DFT (PBEsol) run on rhombohedral AlBAs₂ (R3m, #160), at a pressure of 5 GPa (remark: without LO-TO splitting) finished: highest Γ-point phonon frequency = 681 cm-1
DFT (PBEsol) run on rhombohedral Ti₃Ga₂ (R3̄m, #166) (remark: without LO-TO splitting) finished: highest Γ-point phonon frequency = 269 cm-1
HSE06 hybrid DFT run on Cu7Al (Fm-3m) (remark: without LO-TO splitting) finished: highest Γ-point phonon frequency = 293 cm-1
r2SCAN meta-GGA run on rhombohedral Be₂CdZn₂Te₅ (R3m, #160) (remark: without LO-TO splitting) finished: highest Γ-point phonon frequency = 475 cm-1
PET-OMAD-S (machine-learned potential) run on orthorhombic ordered In₀.₂₅Ga₀.₇₅As (Pmm2, #25), -1% biaxial strain parallel to (010) (remark: without LO-TO splitting) finished: highest Γ-point phonon frequency = 259 cm-1
HSE06 hybrid DFT run on trigonal Zr₄CSb₂P (P3̄m1, #164) (remark: without LO-TO splitting) finished: highest Γ-point phonon frequency = 462 cm-1
DFT (PBEsol) run on monoclinic LiAuSb₂ (C2/m, #12) (remark: doubtful: it relaxed to a cell whose proportions differ from the given one's by over 8%; without LO-TO splitting) finished: highest Γ-point phonon frequency = 382 cm-1
HSE06 hybrid DFT run on Y2RhGe (Amm2) (remark: without LO-TO splitting) finished: highest Γ-point phonon frequency = 208 cm-1
r2SCAN meta-GGA run on monoclinic AgCuBi₂S₂Te₂ (C2, #5) (remark: without LO-TO splitting) finished: highest Γ-point phonon frequency = 271 cm-1
MACE-MPA-0 (machine-learned potential) run on tetragonal LaScCu₂O₂Te₂ (P4mm, #99) (remark: without LO-TO splitting) finished: highest Γ-point phonon frequency = 427 cm-1
DFT-LDA run on TaPtAl (F-43m) (remark: without LO-TO splitting) finished: highest Γ-point phonon frequency = 295 cm-1
r2SCAN meta-GGA run on Rb4H2ClBr (P2/m), at 6 GPa (remark: without LO-TO splitting) finished: highest Γ-point phonon frequency = 849 cm-1